DFT results

clean (-111) facet of m-HfO2, etch step *HfF + HF(g) → *HfF-F + H (on 1 O) (HF splitting its H-F bond; once the site has reacted with 1 HF), 1.31 nm² surface cell by HSE06-D3(BJ)//r2SCAN+rVV10 (remark: not checked against measurements) → adsorption energy before reaction (negative if bound) -1.13 eV, reaction energy referenced to the separated reactants -1.33 eV
ZnInGaO4 in R3m, B on In's site by DFT (r2SCAN) → r_min(B–O), charge state q = +2 1.49 Å, off-center distance of the B dopant, charge state +2 0.71 Å, r_min(B–O), charge state q = 0 1.42 Å, off-center distance of the B dopant, charge state 0 0.99 Å
Co dissolved interstitially in amorphous silicon nitride SiN:H with 20% H, total charge -1, E_F halfway between the band edges, sample mean over cells with the metal at each cell's lowest-energy site by r2SCAN+rVV10 on r2SCAN geometries (remark: not checked against measurements; the glass is a bond-switching model) → solution energy with bulk cobalt as the reference state 1.67 eV, insertion energy relative to an isolated Co atom -3.22 eV
pristine ruthenium (0001) substrate, surface Ru atom (bonded to 9 Ru, and to C of the adsorbate; level with the adsorbate-free surface's top heavy atom; one of 4 alike) beside intact adsorbed PhSH, at a coverage of 0.99/nm² by r2SCAN ΔSCF on r2SCAN+rVV10 geometries (remark: its lab check passed, but had no case like this; at best metastable, as a reacted form is lower) → Ru 3d5/2 XPS peak position on a Fermi-referenced binding-energy scale calibrated with one measured line 279.72 eV, Ru 3d5/2 chemical shift referenced to the substrate's own Ru 3d5/2 line -0.28 eV, initial-state term of ΔE_B(Ru 3d5/2) relative to the substrate line -0.26 eV, ΔBE_final(Ru 3d5/2) vs. substrate peak -0.02 eV
amorphous SiO2 surface bearing 4.1 OH per square nanometre, etch step (*O)2SiF2 + HF(g) + H2O(g) → (*O)SiF3 + *OH + H2O(g) (HF breaking the Si-O back bond, with H2O as the proton's relay; once the site has reacted with 1 HF), 1.45 nm² cell, Si site starting with 1.57 and 1.57 Å bonds to F and 1.61 and 1.61 Å bonds to O by rev-vdW-DF2//r2SCAN+rVV10 (remark: not checked against measurements; one patch of a glass that a learned potential made; one site of one small amorphous model; the surface is metastable, as it has a lower form) → pre-reaction coadsorption energy of both molecules, negative when bound -1.29 eV, overall reaction energy, separated reactants to separated products -0.62 eV, reaction energy from the separated reactants to the adsorbed products, before desorption -1.29 eV, E_des of the gaseous product 0.67 eV
TS of the oxidative addition CuI(g) + SiH2Cl2(g) → Cu(SiH2Cl)ClI(g), on the triplet potential energy surface by ωB97X-D3(BJ) → length of the breaking Si–Cl bond 3.20 Å, Mayer bond order for the Si-Cl bond being cleaved 0.11, bond-forming Cu···Si distance 2.64 Å, Mayer bond order of the forming Cu-Si bond 0.25, bond-forming Cu···Cl distance 2.15 Å, Mayer bond order of the forming Cu-Cl bond 0.84
ZrB2 in P6/mmm, AlB2-type structure, in shear on (10-10) along [-12-10], other stresses relaxed by DFT (r2SCAN) → lowest phonon frequency at 17.5% shear strain (small-supercell wavevectors, translational modes excluded, negative if imaginary) 4.09 THz
SiH3N(CH3)2* → SiH2N(CH3)2* + H* on Ni/Si-terminated NiSi(111) with 1.7 preadsorbed CH2CHCH2 per nm², surface cell area 1.16 nm² by optB88-vdW//rev-vdW-DF2 (remark: the same calculation in rev-vdW-DF2 missed its lab check on clean surfaces' barriers; it binds differently on the clean surface; the clean surface's value is doubtful) → change in transition-state energy from the clean surface, with both energies relative to the gas 0.31 eV
trisilicon tetranitride, PKA on the Si sublattice, β-Si3N4 prototype, PKA CN = 4 (N), N = 182 atoms, T = 0 K, v_0 at ≈3° to [-1010] and 55° to a PKA→neighbor bond, impact parameter b = 0.9 Å for N 3.2 Å downrange, E_PKA = 74 eV, single run by PBEsol on r2SCAN geometries (remark: not checked against measurements) → stored energy E_stored of the displacement damage after structural relaxation 15.87 eV
gaseous SnClI2, name: chlorodiiodotin by ωB97X-D3(BJ) → harmonic vibrational frequency of mode 1 of 6 (ascending order) 53 cm-1, harmonic vibrational frequency of mode 2 of 6 (ascending order) 81 cm-1, harmonic vibrational frequency of mode 3 of 6 (ascending order) 90 cm-1, harmonic vibrational frequency of mode 4 of 6 (ascending order) 200 cm-1, harmonic vibrational frequency of mode 5 of 6 (ascending order) 237 cm-1, harmonic vibrational frequency of mode 6 of 6 (ascending order) 373 cm-1
F atom transfer from adsorbed SiClF3 to the Si-terminated TaSi2(10-12) surface, leaving SiClF2* by harmonic transition-state theory on RPBE//rev-vdW-DF2 (remark: the saddle is mainly another motion than the bond's breaking) → log10 of the reverse rate constant in s⁻¹ at 300 °C, per site at unit coverages 2.4, log10 of the reaction probability per gas-surface collision at 300 °C -14.0
Si(100)-(2×1):OH,H (one pair per dimer, OH confined to one side of the dimer row), reaction O-H* + MoO2Cl2 → O-MoO2Cl* + HCl, 1.18 nm² supercell by r2SCAN+rVV10 → H–Cl separation at the saddle point for the bond that forms 1.42 Å, Mo–O separation at the saddle point for the bond that forms 2.01 Å, O–H separation at the saddle point for the bond that breaks 1.38 Å, Mo–Cl separation at the saddle point for the bond that breaks 2.81 Å, lower bound on the imaginary frequency of the transition state 348 cm-1, ZPE correction to the transition-state energy, relative to the separated reactants -0.10 eV
aqueous equilibrium [Al(SO4)(H2O)5]⁺ + SO4²⁻ ⇌ [Al(SO4)2(H2O)4]⁻ + H2O, ligand, in any protonation state: sulfate by ωB97M-V/SMD//B3LYP-D4 with no outer waters (remark: this method missed its lab check; the method's mean absolute error on like measurements is 8.1 log units) → lg K for complex formation at 25 °C 13.3, standard Gibbs free energy of reaction at 25 °C -75.7 kJ/mol
Ta(NH)Br5* → Ta(NH)Br4* + Br* on the N-terminated ε-TaN(10-11) surface by harmonic transition-state theory on RPBE//rev-vdW-DF2 → log10 of the forward rate constant in s⁻¹ at 200 °C 12.3, log10 of the forward rate constant in s⁻¹ at 300 °C 12.3, log10 of the forward rate constant in s⁻¹ at 400 °C 12.3, log10 of the reverse rate constant in s⁻¹ at 300 °C, per site at unit coverages -13.0
substitutional defect Sn_Hf in an unsupported 1T-HfS2 sheet one monolayer thick by hybrid DFT (HSE06) (remark: such values missed their lab check) → (-/0) level relative to the valence band maximum 1.89 eV, (-/0) level's depth below the conduction band minimum 0.29 eV, absolute (0/-1) transition level (vacuum level = 0) -5.17 eV, (2-/-) level relative to the valence band maximum 2.25 eV, (2-/-) level's depth below the conduction band minimum -0.07 eV, absolute (-1/-2) transition level (vacuum level = 0) -4.80 eV
the reaction CHCO* → CH* + CO* on Mo(111) by harmonic transition-state theory on rev-vdW-DF2 (remark: this method missed its lab check on barriers) → log10 of the forward rate constant in s⁻¹ at 200 °C 8.0, log10 of the forward rate constant in s⁻¹ at 300 °C 8.9, log10 of the forward rate constant in s⁻¹ at 400 °C 9.6, log10 of the reverse rate constant in s⁻¹ at 300 °C, per site at unit coverages 10.0
zirconium disilicide in Cmcm, orthorhombic, Zr vacancy by PBEsol + defect scattering theory (remark: not checked against measurements) → orientationally averaged specific residual resistivity (dilute limit) 43.4 μΩ cm per at.%
the reaction H2O* + O* → 2 OH* on Mo/Si-terminated tetragonal MoSi2(110) by r2SCAN+rVV10//rev-vdW-DF2 (remark: not checked against measurements) → reaction energy at infinite separation of the adsorbed species 0.01 eV
Hf0.5Zr0.5O2 in the antipolar orthorhombic phase, space group Pbca (No. 61), polar-phase (111) in-plane lattice, ε_∥ = -3%, this phase in its lowest-energy epitaxial orientation, single quasirandom Hf16Zr16O64 supercell by DFT (PBEsol) (remark: not checked against measurements) → energy relative to the polar orthorhombic Pca2_1 film -22.5 meV per formula unit
one Mn atom on a free-standing pristine TaS2 monolayer with the trigonal prismatic 1H structure, transition state for permeation through the layer by rev-vdW-DF2 → atom-to-midplane distance of the sheet 0.30 Å, Bader charge of Mn 0.47 e, site-projected moment of Mn (Hirshfeld scheme) 0.77 Bohr magnetons, net magnetic moment (spin) 0.37 Bohr magnetons, minimum Mn–S distance 2.23 Å, minimum Mn–Ta distance 2.31 Å
Lu-doped wurtzite GaN with Lu on 4.17% of cation sites, stress-free, Ga46Lu2N48 SQS supercell, one configuration, monodomain by r2SCAN+rVV10 → clamped-ion piezoelectric constant e33 -0.87 C m⁻², relaxed-ion minus clamped-ion piezoelectric constant e33 1.74 C m⁻², clamped-ion elastic modulus C33 448 GPa
cyclo[CH(SiH)CHCHCHCH] adsorbed on Co/Si-terminated CoSi(100) by rev-vdW-DF2 → net Bader charge of the adsorbate -0.60 e, change in work function due to adsorption of one adsorbate per 1.17 nm² -0.55 eV, highest unscaled harmonic adsorbate frequency ω_max 3092 cm-1
gas-phase reaction [Ti(nPr)4]2 → 2 Ti(nPr)4 by PBE0-D3(BJ) (remark: not checked against measurements; the dimer is a loose pair) → enthalpy of dissociation at 298 K 34.5 kJ/mol, entropy of reaction at 298 K and 1 bar 205 J/(mol K)
hexagonal lanthanum(III) oxide, C substitutional on O, ground-state structure at each charge state q by DFT (r2SCAN) (remark: not checked against measurements) → (-/0) level relative to the valence band maximum 2.30 eV, pressure dependence of the (0/-1) level above E_V, d(E_T − E_V)/dP 6 meV/GPa, pressure derivative of the (0/-1) level depth below the conduction-band minimum -4 meV/GPa
amorphous gallium-zinc oxide (1:2 Ga:Zn), O vacancy (charge +1; the missing O was bonded to 4 Zn; nearest metals Zn at 1.8 Å, Zn at 2.2 Å, Zn at 2.2 Å, Zn at 2.5 Å and Zn at 3.3 Å) by hybrid DFT (HSE06) (remark: not checked against measurements; a learned potential made the glass; it may ionize in a larger cell) → energy relative to the average of the two neighboring charge states (positive if this form is never stable) 0.78 eV